{"formula": "ordered Mg0.75Zn0.25O", "sg": "P4/mmm, no. 123", "xc": "r²SCAN", "ΔH_f [eV/atom]": -2.62}
{"formula": "BrGaSe3Zn2", "sg": "P1, no. 1", "xc": "r²SCAN+rVV10", "ΔH_f [eV/atom]": -0.82}
{"formula": "Na3LiMo2O8", "sg": "C2/c", "xc": "r²SCAN", "ΔH_f [eV/atom]": -2.24}
{"formula": "A15 trivanadium silicide", "xc": "r²SCAN", "ΔH_f [eV/atom]": -0.51, "experimental value": "formation enthalpy -36.9 kcal/mol (298 K)"}
{"formula": "LiS4Ti2", "sg": "P3m1, no. 156", "xc": "r²SCAN+rVV10", "ΔH_f [eV/atom]": -1.60}
{"formula": "LiLa2Rh2", "sg": "Immm", "xc": "r²SCAN", "ΔH_f [eV/atom]": -0.59}
{"formula": "Ge2Rh2Sr", "sg": "I4/mmm, no. 139", "xc": "r²SCAN", "ΔH_f [eV/atom]": -0.85}
{"formula": "SiVZr", "sg": "I4/mmm, no. 139", "xc": "r²SCAN", "ΔH_f [eV/atom]": -0.80}
{"formula": "W2B", "sg": "I4/mcm", "xc": "GGA-PBE", "ΔH_f [eV/atom]": -0.26, "experimental value": "formation enthalpy -65.3 kJ/mol (tetragonal C16 CuAl2-type, 298 K)"}
{"formula": "AgBaP", "sg": "P6_3/mmc, no. 194", "xc": "GGA-PBE", "ΔH_f [eV/atom]": -0.77}
{"formula": "Ga2Pt3Si4", "sg": "P-3m1, no. 164", "xc": "r²SCAN", "ΔH_f [eV/atom]": -0.54}
{"formula": "ClF5NaSb", "sg": "P1, no. 1", "xc": "r²SCAN+rVV10", "ΔH_f [eV/atom]": -2.50}
{"formula": "GaAlTe5", "sg": "I-4", "xc": "r²SCAN+rVV10", "ΔH_f [eV/atom]": -0.34}
{"formula": "CCaF4Y2", "sg": "R3m, no. 160", "xc": "r²SCAN", "ΔH_f [eV/atom]": -3.03}
{"formula": "BaSiO3", "sg": "P212121", "xc": "r²SCAN", "ΔH_f [eV/atom]": -3.23, "experimental value": "formation enthalpy -1623.6 kJ/mol (298 K)"}
{"formula": "Al2Ni2Si", "sg": "P3m1, no. 156", "xc": "r²SCAN", "ΔH_f [eV/atom]": -0.60}
{"formula": "I4MgSi", "sg": "P2/c, no. 13", "xc": "r²SCAN+rVV10", "ΔH_f [eV/atom]": -0.63}
{"formula": "CoKS2", "sg": "P6_3/mmc, no. 194", "xc": "r²SCAN+rVV10", "ΔH_f [eV/atom]": -0.83}
{"formula": "CdI2-type titanium ditelluride", "xc": "rev-vdW-DF2", "ΔH_f [eV/atom]": -0.71, "experimental value": "formation enthalpy -50.9 kcal/mol"}
{"formula": "Ca2H6Os", "sg": "P-3m1, no. 164", "xc": "r²SCAN", "ΔH_f [eV/atom]": -0.56}
{"formula": "CoLaSi2", "sg": "Cmcm, no. 63", "xc": "r²SCAN", "ΔH_f [eV/atom]": -0.68}
{"formula": "Bi4O9Sm2", "sg": "P2_12_12, no. 18", "xc": "r²SCAN", "ΔH_f [eV/atom]": -2.09}
{"formula": "F7ScZr", "sg": "P1, no. 1", "xc": "r²SCAN", "ΔH_f [eV/atom]": -4.11}
{"formula": "Eu2PI", "sg": "R-3m", "xc": "r²SCAN+rVV10", "ΔH_f [eV/atom]": -1.68}